First-principles data

Task: estimate the DFT-r2SCAN result for an O atom (bonded to 1 Ga and 3 Zn; 3.10 Å from the defect) at an O vacancy (charge +2; the missing O was bonded to 1 Ga and 2 Zn; nearest metals Zn at 2.3 Å, Zn at 2.4 Å, Ga at 2.5 Å, Zn at 2.9 Å and Ga at 3.0 Å) in amorphous In-Ga-Zn oxide (In:Ga:Zn = 1:3:6) (remark: such values missed their lab check; a learned potential made the glass).
Answer: C_Q(¹⁷O) -2.35 MHz and quadrupolar asymmetry parameter η_Q 0.37

Task: estimate the r2SCAN+rVV10//rev-vdW-DF2 result for the bond-breaking step that turns adsorbed AlH(CH3)F into adsorbed Al(CH3)F plus hydrogen adatom on Al/Ru-terminated RuAl(110) (remark: this method puts whole depositions too far uphill; the slab's lower magnetic state isn't used).
Answer: Δ_rE for separately adsorbed species -0.02 eV

Q: What does HSE06-D3(BJ)//r2SCAN+rVV10 give for the etch step (*O)3Si(NH2) + HF(g) → (*O)2SiF(NH2) + *OH (HF breaking the Si-O back bond) on α-cristobalite SiO2(101) surface with 4.9 NH2 groups per nm² (cell area 1.63 nm²) (remark: r2SCAN+rVV10 missed its lab check on barriers; a higher saddle may lie on the way; the saddle covers only a later part of the step; the surface is metastable, as it has a lower form)?
A: The E_a (from the adsorbed state) is 1.52 eV and the energy of the transition state with respect to the infinitely separated reactants is 0.87 eV.

Task: estimate the DFT-r2SCAN result for an O atom (bonded to 3 In; to 4 In without the defect; 3.31 Å from the defect) at an O vacancy with one H 2.7 Å away (charge -1; as H on metal; the missing O was bonded to 4 In; the metals nearest to the vacant site are In at 1.9 Å, In at 2.3 Å, In at 2.6 Å, In at 2.7 Å and In at 2.8 Å) in amorphous In-Ga-Zn-O (In:Ga:Zn = 3:1:1) (remark: such values missed their lab check; a learned potential made the glass; it may ionize in a larger cell; metals trap two of the electrons, and in HSE06 such forms are almost never as stable as charge +1).
Answer: C_Q(¹⁷O) 4.04 MHz and quadrupolar asymmetry parameter η_Q 0.75

Task: estimate the DD-r2SCAN result for a carbon substitutional on oxygen in ordered Hf0.5Zr0.5O2 (space group #7) (O site, CN = 2 Hf + 2 Zr, ⟨d⟩ = 2.19 Å, M = 1 μB (q = +5) and 0 μB (q = +4)) (remark: it has rearranged away from the named sites; one charge is never the lowest (negative U); an unsure charge correction; a lower structure may be missing; such barriers missed their lab check, and real ones can be far lower).
Answer: classical barrier to electron trapping by the defect in charge state +5, from configuration-coordinate curves 1.50 eV and non-radiative electron-capture barrier by Marcus theory, starting from charge state +5 1.00 eV

Task: estimate the r2SCAN with half a core hole result for an O atom (neighbours Ga at 1.89 Å (which has 4 O), Ga at 1.93 Å (5 O), In at 2.25 Å (6 O), Ga at 2.26 Å (5 O)) in a-InGaO (In:Ga = 1:5) (defect-free, melt-quenched sample 6, broadened by 1 eV, energy scale aligned to the experimental peak of ZnO) (remark: such values missed their lab check; a learned potential made the glass).
Answer: O K-edge absorption onset at a cross section of 0.25 Mb 532.75 eV, centroid energy of the O K-edge absorption spectrum between 528 and 548 eV 538.97 eV, position of the 1st of 2 absorption peaks at the O K edge 536.0 eV and energy of the 2nd of 2 peaks in the O K-edge XANES 540.1 eV

Task: estimate the DFT-r2SCAN result for InAlP2 (P-4m2) with a substitutional Zn concentration of 6.8×10²⁰/cm³ (6.25% of In lattice sites) (ordered alloy, periodically repeated neutral dopants, lattice constants fixed at the undoped r2SCAN values, no SOC) (remark: the same calculation in HSE06 missed its lab check).
Answer: calculated ΔE_g (undoped host, same hole density, jellium background) 0.028 eV, hole optical mass in the jellium-doped pure host at equal carrier density 0.666 mₑ and unscreened plasma energy of the undoped host at the same hole concentration with a jellium background 1.19 eV

Task: estimate the DFT-HSE06 result for a strontium substitutional on lanthanum in hexagonal La2O3 (space group #164) (net spin moment: 1 μB for charge 0, 0 μB for charge -1) (remark: the same atoms are lower as another defect; from an extrapolated curve; such values missed their lab check).
Answer: reorganisation energy λ for q = 0, starting at the q = -1 equilibrium geometry 0.97 eV and Huang–Rhys factor for lattice relaxation after the charge-state change -1 → 0, evaluated in charge state 0 37